Computed values

Formula  Symmetry  Case  Theory  Remark  Result
amorphous CaMgSi2O6  -  reaction Mg-O + H2O → Mg-OH + H-O of one molecule with one Mg-O bond, at one 1.97 Å bond picked as typical, with the attacked Mg bonded to 6 O, and the leaving O to 1 Si, 1 Mg and 1 Ca at angles of 101° and 129° to the bond, with the molecule beside it, before it reacts  r2SCAN+rVV10  a learned potential made the glass; other bonds change too  Mg–O distance (attacked atom to leaving atom) 1.96 Å; Mg···O separation of the attacked centre and the guest molecule's O 5.84 Å; distance between the attacking molecule's oxygen and the transferring hydrogen 0.98 Å; distance d(O–H) between the leaving and transferred atoms 4.21 Å
an adlayer of atomic O on Si/Ti-terminated C54-TiSi2(131) (axes a < b < c)  -  1.11 nm² cell  r2SCAN+rVV10//rev-vdW-DF2  not checked against measurements; the surface itself rearranges; lies above a mixture of thinner and denser layers in rev-vdW-DF2  mean formation energy per adsorbate at 13.6 per nm², against O2(g) -4.02 eV
wurtzite ZnO with Li on 25% of the cation sites and In on 25% of the cation sites  -  stress-free, one quasi-random Zn24Li12In12O48 cell  r2SCAN+rVV10  not checked against measurements  static dielectric constant perpendicular to c at fixed strain 10.40; ε_∥(0) for E ∥ c at fixed strain 13.48
a-SiO2 with a surface OH coverage of 4.1 per nm²  -  bis(cyclopentadienyl)dimethylhafnium adsorbed on a full inhibitor layer of butylphosphonic acid (bound by BuPO3H2 + OH* → PC4H10O3* + H2O; 3.4 per nm²), surface cell area 1.45 nm²  transition-state theory on optB88-vdW//r2SCAN+rVV10  not checked against measurements; one patch of a glass that a learned potential made; the slab has a lower form; with estimated vibrations  Arrhenius E_des for intact molecular desorption at 250 °C 0.88 eV; log10[k_des,mol (s⁻¹)] at 150 °C 7.3; log10[k_des,mol (s⁻¹)] at 250 °C 9.3; log10[k_des,mol (s⁻¹)] at 350 °C 10.7
low-density amorphous structure of InGaZnO4 at 5.53 grams per cubic centimetre  -  Ga atom (bonded to 4 O; 3.61 Å from the defect) at an O vacancy (charge +2; the missing O was bonded to 1 Ga and 3 Zn; nearest metals Ga at 2.3 Å, Zn at 2.6 Å, Zn at 3.1 Å, Zn at 3.5 Å and Ga at 3.6 Å)  HSE06 on r2SCAN geometries  such values missed their lab check; a learned potential made the glass  ⁷¹Ga C_Q -23.2 MHz
Si-terminated TaSi2(10-12) with subsurface interstitial O  -  most favorable subsurface site in the top 2.15 Å for the most weakly adsorbed atom at a coverage of 4.9 O atoms per nm² (5 per supercell), the rest left on the surface  BEEF-vdW on rescaled rev-vdW-DF2 geometries  the same calculation in rev-vdW-DF2 missed its lab check on pure metals  E − E(O on surface) 1.01 eV
Cu self-adatom on Cu(111) with 25 at.% Ti in the outermost layer  -  -  transition-state theory on r2SCAN+rVV10  not checked against measurements; the added element's arrangement is assumed  single-path hopping rate in the most favourable direction at 25 °C 8700 s⁻¹; single-path hopping rate in the most favourable direction at 100 °C 450000 s⁻¹; single-path hopping rate in the most favourable direction at 250 °C 3.9e+07 s⁻¹; single-path hopping rate in the most favourable direction at 400 °C 4.7e+08 s⁻¹
LaMg2Cu9  P63/mmc  r2SCAN lattice parameters and atomic positions  r2SCAN + Boltzmann transport with a constant mean free path  this method missed its lab check; the bands' parts of the mean Hall coefficient nearly cancel, so unequal scattering could change even its sign  Hall carrier concentration n_H at 295 K (from the magnitude of the mean R_H) 5.02 ×10²² cm⁻³; Hall mobility μ_H at 295 K per nanometer of mean free path 0.745 cm2/V·s
amorphous mixed oxide of indium, gallium and zinc in the atomic proportions 1:1:2  -  O atom (bonded to 1 In and 3 Zn; 2.80 Å from the defect) at interstitial H (charge -1; as H on metal; nearest metals Zn at 1.8 Å, In at 1.9 Å, Zn at 2.9 Å, Ga at 3.0 Å and Zn at 3.2 Å)  HSE06 on r2SCAN geometries  such values missed their lab check; a learned potential made the glass; usually not the lowest form at this charge; the sign means little, as η is near 1  ¹⁷O C_Q -4.02 MHz
wz-GaN with a cation-site In concentration of 8.33%  -  zero pressure, one Ga44In4N48 SQS, single-domain state  r2SCAN+rVV10  not checked against measurements  piezoelectric tensor element e33 0.84 C m⁻²; piezoelectric tensor element e31 -0.46 C m⁻²; piezoelectric tensor element e15 -0.33 C m⁻²; piezoelectric modulus e31,f of a laterally clamped film -0.68 C m⁻²
a-Si3N4 with 4.3 NH2/nm² and 4.3 NH/nm²  -  reaction [CHO2]* + Ru(tmm)(CO)3 → [CHO2]Ru(tmm)(CO)2* + CO (Ru(tmm)(CO)3 = tricarbonyl(trimethylenemethane)ruthenium) at a full inhibitor layer of HCOOH (bound by HCOOH + NH2* → CHO2* + NH3; 4.3 per nm²), less one molecule per cell,, surface cell area 1.16 nm²  ωB97M-V//r2SCAN+rVV10  not checked against measurements; its edge-sharing tetrahedra may be unusually reactive; one patch of a glass that a learned potential made; the slab has a lower form  transition-state energy relative to the separated reactants 0.90 eV; activation barrier from the adsorbed state 1.59 eV; energy of the adsorbed products relative to the separated reactants 0.27 eV; reaction energy from the separated reactants to the separated products 0.52 eV
AlN in the flat-layer P6_3/mmc-type hexagonal structure (planarity imposed), with Ca on 25% and Ti on 25% of cation sites  -  zero pressure, one Al24Ca12Ti12N48 SQS  HSE06 on r2SCAN+rVV10 geometries  not checked against measurements  energy above the wurtzite phase 145.2 meV per formula unit
polar Pca2₁ phase of HfO2 with 3.12 cat.% Y and 3.12 cat.% Ta  -  at zero stress, one Hf30YTaO64 SQS realization, spatially uniform switching, roles of polar and spacer layers exchanged  r2SCAN+rVV10  not checked against measurements; another path to the same state is lower  polarization switching barrier 85.9 meV per formula unit
a free-standing (101) film of 12 cation layers cut from polar orthorhombic (Pca21) Hf0.5Zr0.5O2  -  polar axis c, Hf and Zr in alternate planes, with 1 × (F⁻ added on the positive face and O replaced by F on the negative face) per 37 Å² cell  r2SCAN+rVV10  not checked against measurements  average Bader charge on the cations of cation plane 7, counting from the surface with positive polarization charge 2.67 e; average Bader charge on the cations of cation plane 8, counting from the surface with positive polarization charge 2.67 e; average Bader charge on the cations of cation plane 9, counting from the surface with positive polarization charge 2.67 e; average Bader charge on the cations of cation plane 10, counting from the surface with positive polarization charge 2.67 e; average Bader charge on the cations of cation plane 11, counting from the surface with positive polarization charge 2.67 e; average Bader charge on the cations of cation plane 12, counting from the surface with positive polarization charge 2.63 e
the aqueous cleavage of the Ge-H bond of Ge(SiH3)F2-H (a cluster model of SiGe) by HF2⁻  -  3 further explicit waters, etchant at 1 mol/L, associative path  ωB97M-V/SMD//B3LYP-D4  this method missed its lab check; ωB97M-V's barriers for Ge and SiGe are far above those from measured etch rates  gas-phase electronic component of the free-energy barrier at 25 °C 16.3 kJ/mol; solvation contribution to the Gibbs free energy of activation (implicit solvent, 25 °C) 27.6 kJ/mol; vibrational zero-point term in the activation Gibbs energy at T = 25 °C 4.0 kJ/mol; thermal correction to ΔH‡ at 25 °C (ZPE not included) -1.2 kJ/mol; −TΔS‡ at 25 °C 57.1 kJ/mol
Ga-substituted polar orthorhombic Hf0.5Zr0.5O2 with Ga on 12.5% of cation sites and 3.12% of the O sites vacant to compensate it  -  (001)-oriented film at +2% biaxial strain, single Hf14Zr14Ga4O62 special quasirandom structure  r2SCAN+rVV10  the polar phase is strongly distorted  effective coordination number of Ga 5.0; mean interatomic distance from Ga to its bonded neighbors 1.964 Å; effective coordination number of Hf 6.1; mean interatomic distance from Hf to its bonded neighbors 2.119 Å; effective coordination number of Zr 6.2; mean interatomic distance from Zr to its bonded neighbors 2.136 Å
aqueous [Al(C6H5O7)(OH)(H2O)2]⁻  -  octahedral, singlet, ligand bound by 1 alcohol OH and 2 carboxyl O, protonated at coordinated alcohol O; ligand, in any protonation state: citrate  ωB97M-V/SMD//B3LYP-D4 with no outer waters  -  smallest Wiberg index between aluminum and a coordinated carboxyl oxygen 0.39; max WBI(Al–O_carboxyl) 0.42; Wiberg bond order from Al to the ligand's alcohol OH 0.33; aluminum–hydroxo Wiberg bond order (WBO) 0.58; minimum aluminum–water Wiberg bond index 0.31; maximum Al–OH₂ Wiberg bond index 0.32
180° domain wall on the (10-10) plane in wurtzite Al0.926Zn0.037Hf0.037N  -  zigzag inversion domain boundary (IDB*), single random configuration of 216 sites  HSE06 on r2SCAN+rVV10 geometries  not checked against measurements  σ_DW 224 mJ/m²; average domain wall migration barrier per unit area for a one-step advance of a flat wall 483 mJ/m²
antipolar orthorhombic (Pbca) HfO2 with Al on 6.25% of the cation sites and compensating vacancies on 1.56% of the O sites  -  stress-free, one quasi-random Hf30Al2O63 cell  HSE06 on r2SCAN+rVV10 geometries  not checked against measurements  energy difference from the polar Pca2_1 phase, E − E(Pca2_1) 7.8 meV per formula unit
amorphous In-Ga oxide (In:Ga = 1:5)  -  In atom (bonded to 6 O at 2.09 to 2.39 Å), defect-free, quenched sample 2  HSE06 on r2SCAN geometries  such values missed their lab check, which had only other elements; a learned potential made the glass  QCC C_Q for In-115 254 MHz
an isolated pair of neutral Al and Rb atoms  -  lowest electronic state found, relative to the separate atoms  scalar-relativistic MP2  not checked against measurements  interatomic potential energy U(r) at r = 2 Å 3.832 eV; interatomic potential energy U(r) at r = 2.2 Å 2.072 eV; interatomic potential energy U(r) at r = 2.4 Å 1.025 eV; interatomic potential energy U(r) at r = 2.6 Å 0.415 eV; interatomic potential energy U(r) at r = 2.8 Å 0.093 eV
the gas-phase dissociative electron attachment e⁻ + C2H5 → CH3⁻ + CH2  -  parent molecule: ethyl radical  r2SCAN-D4//ωB97X-D3(BJ)  not checked against measurements  thermochemical onset at 0 K 4.16 eV
non-crystalline In-Zn oxide of metal composition In:Zn = 5:1  -  O atom (bonded to 3 In and 1 Zn; 3.75 Å from the defect) at interstitial H (charge -1; as a hydroxyl; nearest metals In at 2.7 Å, In at 2.8 Å, In at 2.8 Å, In at 2.8 Å and In at 2.9 Å)  LAK on r2SCAN geometries  such values missed their lab check; a learned potential made the glass; metals trap two of the electrons, and in HSE06 such forms are almost never as stable as charge +1; includes a lasting rearrangement of the glass; the sign means little, as η is near 1  ¹⁷O C_Q 3.07 MHz
dissociative electron attachment to gas-phase YCl3(CO) yielding YCl2(CO)⁻ + Cl  -  -  ωB97M-V//ωB97X-D3(BJ)  not checked against measurements  thermochemical onset at 0 K 3.93 eV
zinc monoxide  -  N_O center  r2SCAN with HSE06 band edges  this method missed its lab check  highest stable defect charge state 1 e; minimum stable charge state -1 e
gas-phase oxygen transfer Ru(tmm)(CO)2 + N2O → RuO(tmm)(CO)2 + N2  -  tmm: trimethylenemethane  transition-state theory with Eckart tunneling on PW6B95-D3(BJ)//ωB97X-D3(BJ)  the same calculation in ωB97M-V missed its lab check on rates; needs a change of spin, so may be far slower  log10(k_∞/cm³ molecule⁻¹ s⁻¹) at 100 °C on the singlet surface -31.0; log10(k_∞/cm³ molecule⁻¹ s⁻¹) at 200 °C on the singlet surface -27.1; log10(k_∞/cm³ molecule⁻¹ s⁻¹) at 300 °C on the singlet surface -24.6; log10(k_∞/cm³ molecule⁻¹ s⁻¹) at 400 °C on the singlet surface -22.8
pristine (100) surface of TiN  -  reaction [C5H7O2]* + Ru(tmm)(CO)3 → [C5H7O2]Ru(tmm)(CO)2* + CO (Ru(tmm)(CO)3 = tricarbonyl(trimethylenemethane)ruthenium) at a full inhibitor layer of acetylacetone (enol) (bound by Hacac → C5H7O2* + ½ H2; 3.4 per nm²), surface cell area 1.78 nm²  optB88-vdW//r2SCAN+rVV10  not checked against measurements; from a constrained structure, not a true saddle  transition-state energy relative to the separated reactants 4.68 eV
dimerized Ge(100)-(2×1) surface saturated with one H atom per dimer atom  -  reaction GeH4 → GeH3* + H*, supercell area 1.28 nm², p_gas = 10 Pa  transition-state theory on optB88-vdW//r2SCAN+rVV10  r2SCAN+rVV10 missed its lab check on sticking probabilities; with estimated vibrations  common logarithm of the net per-site reaction rate in s⁻¹ at 150 °C, competition from other reactions ignored -14.0; common logarithm of the net per-site reaction rate in s⁻¹ at 250 °C, competition from other reactions ignored -10.8; common logarithm of the net per-site reaction rate in s⁻¹ at 350 °C, competition from other reactions ignored -8.8; common logarithm of the net per-site reaction rate in s⁻¹ at 450 °C, competition from other reactions ignored -8.9
amorphous Al2O3 layer between (110)-oriented tungsten electrodes with an additional 6.2 oxygen atoms per square nanometre  -  O atom (bonded to 2 Al at 1.79 to 1.93 Å and 2 W at 2.25 to 2.27 Å; 1.9 Å into the amorphous Al2O3 from the electrode's outer plane) in a stack  DFT (r2SCAN)  one small model of the interface; the stack has a lower, rebuilt form  O Bader charge (ground state) -1.55 e; change in the atom's electron count on creating its core hole, for bands within about 1 eV of the Fermi level -0.01
amorphous mixed oxide of indium, gallium and zinc in the atomic proportions 1:1:4  -  Zn atom (bonded to 4 O; 2.79 Å from the defect) at an O vacancy (charge +2; the missing O was bonded to 4 Zn; nearest metals Zn at 2.0 Å, Zn at 2.1 Å, Zn at 2.2 Å, Zn at 2.8 Å and Zn at 3.3 Å)  HSE06 on r2SCAN geometries  such values missed their lab check; a learned potential made the glass  electric quadrupole interaction constant C_Q(⁶⁷Zn) 17.4 MHz
addition reaction VOCl3 + BH3 → VH(BH2O)Cl3 in the gas phase  -  -  ωB97X-D3(BJ)  -  net charge on the V atom in reactant 1 by Hirshfeld partitioning 0.45 e; length of the boron–hydrogen bond that reacts in the second reactant 1.20 Å; Mayer bond order of the reacting B-H bond in the second reactant 0.98; Hirshfeld atomic charge q(B) in the second reactant 0.18 e
Ce-substituted anatase TiO2 (4 Ce on Ti sites per 8 formula units)  -  P21, one SQS, σ_ij = 0, ideal anatase frame with a ≤ b  r2SCAN+rVV10  not checked against measurements; the anatase cell is probably only metastable; the anatase cell is partly reconstructed; functionals disagree on how polar it is; includes local shifts around the defects  mean Ti polar displacement along the a axis 0.135 Å; average polar shift of Ti in the b direction 0.135 Å; average c-axis polar displacement of titanium atoms 0.000 Å; ionic polarisation using formal charges 1.0 μC/cm2